DFT results

(CH3)3CNH2* → CH3C(CH2)(CH3)NH2* + H* on acac-precovered Ir(111) (3.1 acac/nm²), 1.61 nm² cell, acac: acetylacetonate | rev-vdW-DF2 (remark: this method missed its lab check on clean surfaces' barriers; the layer rearranges into a higher form than its reference, and a lower one may exist; the layer has a lower arrangement that the search missed; the search may have missed a lower arrangement of the layer) | activation barrier from the adsorbed reactant: 0.66 eV
elementary step *CH3CH2OH → *CH2CH2OH + *H on Rh(111) in the presence of 1.9 adsorbed MeCp per nm², surface cell area 1.57 nm² | rev-vdW-DF2 (remark: this method missed its lab check on clean surfaces' barriers) | activation barrier from the adsorbed reactant: 0.73 eV | reverse activation barrier from the separately adsorbed products: 0.72 eV
decomposition of surface-bound MoOF4 to surface-bound MoF4 and O on Mo(110) with 14.3 coadsorbed Zn atoms per nm², surface cell area 1.12 nm² | rev-vdW-DF2 (remark: this method missed its lab check on clean surfaces' barriers; DFT didn't follow the whole path) | activation barrier from the adsorbed reactant: 1.70 eV | energy of the transition state relative to the gas-phase reactant: 0.49 eV
HCOOH* → HCOO* + H* on Ru(0001) already carrying 2.9 × 10¹⁴ CH2CHCH2/cm², surface cell area 1.02 nm² | RPBE//rev-vdW-DF2 | activation barrier from the adsorbed reactant: 0.14 eV | reverse activation barrier from the separately adsorbed products: 1.10 eV | energy of the transition state less that on the clean surface, both relative to the gas: -0.02 eV
the reaction CH3CCC* → CH2CCC* + H* on Co/Si-terminated CoSi2(110) | optB88-vdW//rev-vdW-DF2 (remark: the same calculation in rev-vdW-DF2 missed its lab check) | activation barrier from the adsorbed reactant: 0.73 eV
reaction Hf(CpH)(NH2)Cl2* → Hf(CpH)(NH2)Cl* + Cl* on Hf/N-terminated HfN(100) | RPBE//rev-vdW-DF2 | activation barrier from the adsorbed reactant: 0.27 eV